Calculated properties

B3LYP-D4/C-PCM with no outer waters run on aqueous [CrI(H2O)5]²⁺, octahedral, quartet finished: highest normal-mode frequency (harmonic) = 3790 cm⁻¹
r2SCAN on HSE06 geometries run on α-Al2O3 (space group R-3c, #167), Pd-on-Al substitution, charge -2, spin 1/2, about C1 symmetry, nucleus: Al with 6 O at 1.82 to 2.07 Å, 2.8 Å from the atom with the most spin finished: ²⁷Al C_Q = -3.22 MHz, atomic spin population (Voronoi partitioning) = -0.001 electrons
binary-encounter-Bethe (BEB) theory on G0W0 levels//ωB97X-D3(BJ) run on gaseous Ru(CO)2, name: dicarbonylruthenium (remark: not checked against measurements) finished: electron-impact TICS at 50 eV = 12.6 Å², electron-impact TICS at 70 eV = 13.4 Å², electron-impact TICS at 100 eV = 13.3 Å², electron-impact TICS at 200 eV = 11.0 Å², electron-impact TICS at 500 eV = 6.69 Å², electron-impact TICS at 1000 eV = 4.12 Å²
r2SCAN+rVV10 + transition-state theory with a kT/h prefactor run on trivalent Si center back-bonded to two Si atoms and one O atom near the Si(001)/HfSiO4 interface, 0.7 Å into the Si from interface 1, the upper (001) face of Si against HfSiO4, total charge 0, reaction: Si• + HF → Si-F + H (remark: one path at one site in one model; the released atom ends up bonded, not free; not checked against measurements) finished: base-10 logarithm of the zero-point-corrected forward rate in s⁻¹ at 125 °C = 2.2, base-10 logarithm of the zero-point-corrected forward rate in s⁻¹ at 400 °C = 6.8, log10 k_−1 (k_−1 in s⁻¹, reverse step, ZPE-corrected) at 125 °C = -9.6, log10 k_−1 (k_−1 in s⁻¹, reverse step, ZPE-corrected) at 400 °C = -0.2
optB88-vdW//rev-vdW-DF2 run on the reaction Ir(acac)3* → Ir(acac)2* + acac* on Ir(111) precovered with 3.7 CH3 per nm², 1.61 nm² cell, acac: acetylacetonate (remark: the same calculation in rev-vdW-DF2 missed its lab check on clean surfaces' barriers; DFT didn't follow the whole path) finished: E_a from the adsorbed reactant = 1.43 eV
LAK on r2SCAN geometries run on amorphous 1:4:1 indium-gallium-zinc oxide, Ga atom (bonded to 5 O; 3.86 Å from the defect) at an O vacancy holding one H (charge -1; as H on metal; the missing O was bonded to 1 In, 2 Ga and 1 Zn; nearest metals Zn at 2.1 Å, In at 2.2 Å, Ga at 2.2 Å, Ga at 2.8 Å and Zn at 3.1 Å) (remark: such values missed their lab check; a learned potential made the glass; it may ionize in a larger cell; metals trap two of the electrons, and in HSE06 such forms are almost never as stable as charge +1) finished: ⁷¹Ga quadrupole coupling constant (C_Q) = -21.5 MHz
LDA on PBEsol geometries run on a-Ni30Al45C25, structure obtained by quenching the liquid (remark: some light atoms bonded to each other; not fully relaxed; a learned potential made the glass) finished: N(E_F) = 0.28 states/(eV atom)
harmonic transition-state theory on rev-vdW-DF2 run on the reaction Si3H8* → SiH3SiHSiH3* + H* on Si-terminated C54-TiSi2(111) precovered with 3.7 N(CH3)2 per nm², 1.36 nm² cell (remark: this method missed its lab check on clean surfaces' barriers; the surface itself rearranges; the layer rearranges into a higher form than its reference, and a lower one may exist) finished: log10(k_rev/s⁻¹) at 300 °C, per site at unit coverages = 7.3